{"formula": "amorphous HfO2 with 6.7 OH per nm²", "case": "reaction [C6H5N]H* + Hf(NEtMe)4 → [C6H5N]Hf(NEtMe)3* + HNEtMe (Hf(NEtMe)4 = tetrakis(ethylmethylamido)hafnium) at a full inhibitor layer of aniline (bound by aniline + OH* → C6H6N* + H2O; 4.2 per nm²), 1.19 nm² cell", "xc": "r2SCAN+rVV10", "remark": "not checked against measurements; one patch of a glass that a learned potential made", "reaction energy (from the separated reactants to the adsorbed products) [eV]": 1.50, "reaction energy (from the separated reactants to the separated products) [eV]": 1.06}
{"formula": "surface decomposition of SiHF* to SiH* + F* on the Si termination of CoSi2(111)", "xc": "RPBE//rev-vdW-DF2", "remark": "not checked against measurements", "reaction energy (each species adsorbed separately) [eV]": 0.07}
{"formula": "reaction Ru(acac)2(CO)2* + O* → Ru(CH3C(O)CHC(CH2)O)(acac)(CO)2* + OH* on Ru(0001)", "case": "acac: acetylacetonate", "xc": "optB88-vdW//rev-vdW-DF2", "remark": "this method puts whole depositions too far uphill", "reaction energy (each species adsorbed separately) [eV]": -0.82}
{"formula": "dissociation of adsorbed SiHF2 into adsorbed SiHF and F on Rh(211)", "xc": "rev-vdW-DF2", "remark": "not checked against measurements", "reaction energy (each species adsorbed separately) [eV]": -0.07}
{"formula": "a-MgSiO3", "case": "reaction Si-O + H2O → Si-OH + H-O of one molecule with one Si-O bond, at one 1.62 Å bond picked as typical, with the attacked Si bonded to 4 O, and the leaving O to 1 Si and 2 Mg at angles of 98° and 130° to the bond", "xc": "r2SCAN+rVV10", "remark": "this method missed its lab check on reaction energies; a learned potential made the glass; other bonds change too; the search is unsure in glasses with a metal; the attacked bond doesn't fully break", "reaction energy (from the free gas and the empty glass, negative if favourable) [eV]": 0.32}
{"formula": "a-SiO2 slab with 4.1 surface OH per nm²", "case": "reaction O-H* + Si2Cl6 → O-Si(SiCl3)Cl2* + HCl, 1.45 nm² cell", "xc": "HSE06-D3(BJ)//r2SCAN+rVV10", "remark": "not checked against measurements; one patch of a glass that a learned potential made; the slab has a lower form", "reaction energy (from the separated reactants to the adsorbed products) [eV]": -1.07, "reaction energy (from the separated reactants to the separated products) [eV]": -0.67, "desorption energy of the gaseous product [eV]": 0.40}
{"formula": "a-Si3N4 with 4.3 NH2/nm² and 4.3 NH/nm²", "case": "reaction [C4H10O3Si]H* + Hf(NMe2)4 → [C4H10O3Si]Hf(NMe2)3* + HNMe2 (Hf(NMe2)4 = tetrakis(dimethylamido)hafnium) at a full inhibitor layer of butyltrihydroxysilane (bound by Si(nBu)(OH)3 + NH2* → SiC4H11O3* + NH3; 3.4 per nm²), less one molecule per cell,, 1.16 nm² cell", "xc": "r2SCAN+rVV10", "remark": "not checked against measurements; its edge-sharing tetrahedra may be unusually reactive; one patch of a glass that a learned potential made; the reference layer relaxed to a lower form; the slab has a lower form", "reaction energy (from the separated reactants to the adsorbed products) [eV]": -1.92}
{"formula": "Si(111), with one H on each top Si atom", "case": "etch step (*Si)3SiF + F(g) → (*Si)2SiF2 + *Si• (F• breaking the Si-Si back bond), 1.15 nm² cell", "xc": "HSE06-D3(BJ)//r2SCAN+rVV10", "remark": "not checked against measurements", "reaction energy (from the separated reactants to the product) [eV]": -3.29}
{"formula": "dissociation of adsorbed SiHF2 into adsorbed SiF2 and H on Mo(111)", "xc": "RPBE//rev-vdW-DF2", "remark": "not checked against measurements", "reaction energy (each species adsorbed separately) [eV]": -0.12}
{"formula": "surface reaction AlH(CH2CHCH2)_ads → Al(CH2CHCH2)_ads + H_ads on CoAl(110), Al/Co termination", "xc": "r2SCAN+rVV10//rev-vdW-DF2", "remark": "this method puts whole depositions too far uphill; the slab's lower magnetic state isn't used", "reaction energy (each species adsorbed separately) [eV]": -0.51}
{"formula": "loss of fluorine from Al(CH3CH(CH2)CH3)3F* to form Al(CH3CH(CH2)CH3)3* and F* on aluminum-terminated RuAl(100)", "xc": "optB88-vdW//rev-vdW-DF2", "remark": "this method puts whole depositions too far uphill", "reaction energy (each species adsorbed separately) [eV]": 0.60}
{"formula": "Mo(N(CH3)2)4* → Mo(N(CH3)2)3* + N(CH3)2* on the Si-terminated Mo3Si(110) surface", "xc": "optB88-vdW//rev-vdW-DF2", "remark": "this method puts whole depositions too far uphill; an adsorbed state has a lower form, perhaps behind a barrier", "reaction energy (each species adsorbed separately) [eV]": -3.08}
{"formula": "elementary step CHCHCHCHC* + * → CHCHCHC* + CH* on Ir(111)", "xc": "r2SCAN+rVV10//rev-vdW-DF2", "remark": "not checked against measurements", "reaction energy (each species adsorbed separately) [eV]": -0.13}
{"formula": "a-Al2O3 slab with 7.2 surface OH per nm²", "case": "reaction PhSH → SPh* + H* (by S-H scission; PhSH = benzenethiol), 1.11 nm² cell", "xc": "rev-vdW-DF2//r2SCAN+rVV10", "remark": "not checked against measurements; one patch of a glass that a learned potential made; the slab has a lower form", "reaction energy (from the separated reactants to the adsorbed products) [eV]": -0.84}
{"formula": "amorphous MoO3 surface bearing 4.1 OH groups per square nanometer, a model of the native oxide on Mo metal", "case": "reaction O-H* + HfCp2Cl2 → O-Hf(C5H5)2Cl* + HCl (HfCp2Cl2 = dichlorobis(cyclopentadienyl)hafnium), 1.46 nm² cell", "xc": "r2SCAN+rVV10", "remark": "not checked against measurements; one patch of a glass that a learned potential made", "reaction energy (from the separated reactants to the separated products) [eV]": -0.56}
{"formula": "dissociation of adsorbed W(CH3) into adsorbed W(CH2) and H on W(110)", "xc": "r2SCAN+rVV10//rev-vdW-DF2", "remark": "this method puts whole depositions too far uphill", "reaction energy (each species adsorbed separately) [eV]": -0.53}